First-principles data

| Compound | Symmetry | System | Method | Remark | Result | observed |
|---|---|---|---|---|---|---|
| LiEuSn | P-6m2 | - | r²SCAN | - | bulk modulus 35 GPa | - |
| PtCu₇ | Fm3̄m, no. 225 | - | the bands' velocities (r²SCAN, with PBEsol's spin-orbit correction) | - | plasma energy in r2SCAN 5.84 eV | - |
| Tm3Au3Sb4 | I-43d | (111) surface | r²SCAN | may be polar | surface energy 0.97 J/m² | - |
| Ag2CuAsO4 | P1 | - | DD-r²SCANH with spin-orbit coupling | - | calculated band gap 1.38 eV | - |
| Nd₂InGa₂ | P4/mbm, no. 127 | - | r²SCAN+rVV10, for the best-conducting or the mean polarisation | above a zero of ε1 at 0.48 eV that is too damped to count | energy of the lowest plasmon for the best-conducting or the mean polarisation 13.03 eV | - |
| monoclinic Ga₂O₃ | - | - | r²SCAN with independent particles and HSE06's gap, at long wavelengths | - | long-wave birefringence by independent particles 0.024; long-wave refractive index by independent particles 1.86 | refractive index 1.95 (β, at 800 nm, approximate, anisotropy very small) |
| ScTe₂ | P3̄m1, no. 164 | - | r²SCAN+rVV10 | - | magnetic moment 0.00 μB per atom | - |
| Cu₈As(111) slab | I4/mmm, no. 139 | - | r²SCAN | - | surface energy 1.30 J/m² | - |
| LuNiO₃ | Pnma, no. 62 | - | r²SCAN with the gap of HSE06, with independent particles | - | film's extinction coefficient k at 193 nm 0.61; film's refractive index n at 193 nm 1.92 | - |
| Ba2AgTeO6 | I4/m | - | r²SCAN | - | volume 14.8 Å³ per atom | - |
| FeAl₂O₄ | I4₁/amd, no. 141 | - | r²SCAN+U | - | formation energy -2.86 eV per atom | FeAl2O4 (Fd-3m): formation enthalpy -470 kcal/mol (298 K) |
| ferroelectric LiNbO₃ | R3c, no. 161 | - | Boltzmann equation in r²SCAN | - | share of the lattice thermal conductivity that is tunnelling between modes at 300 K by the Boltzmann equation in r2SCAN 10.00 %; ratio of the best direction's lattice thermal conductivity to the worst's at 300 K by the Boltzmann equation in r2SCAN 1.36; lattice thermal conductivity in r2SCAN at 300 K in the worst direction 4.08 W/(m K); mean width of the phonons, as a share of their frequency, at 300 K by the Boltzmann equation in r2SCAN 3.00 %; mean lattice thermal conductivity at 300 K by the Boltzmann equation in r2SCAN 4.56 W/(m K) | thermal conductivity 4.2 W/(m K) (trigonal, 298 K) |